First-principles data

[Bi(C3H4N2)2(H2O)6]³⁺ complex in water, dodecahedral, singlet, ligand bound by 2 ring N, protonated at ring N ×2; ligand, in any protonation state: pyrazole | ωB97M-V/SMD//B3LYP-D4 with 12 explicit outer waters | total intrinsic atomic orbital charge on the outer waters 0.66 e
[HfF(OH)4(H2O)]⁻ dissolved in water, octahedral, spin multiplicity 1 | ωB97M-V/SMD//B3LYP-D4 with 12 explicit outer waters | total intrinsic atomic orbital charge on the outer waters -0.21 e
[Mo(C2O4)(H2O)4]+ (solvent: water), octahedral, quartet, ligand bound by 2 carboxyl O; ligand, in any protonation state: oxalate | ωB97M-V/SMD//B3LYP-D4 with 12 explicit outer waters | total intrinsic atomic orbital charge on the outer waters 0.46 e
[Ga(C3H4N2)3(H2O)3]³⁺ complex in water, octahedral, singlet, ligand bound by 3 ring N, protonated at ring N ×3; ligand, in any protonation state: imidazole | ωB97M-V/SMD//B3LYP-D4 with 12 explicit outer waters | total intrinsic atomic orbital charge on the outer waters 0.68 e